Calculated properties

With r2SCAN meta-GGA, we obtain for TaNbAu8Ag2 (P4/mmm) (2 + 2 superlattice) a density of states within about 0.4 eV of the Fermi energy of 0.441 states/eV per atom.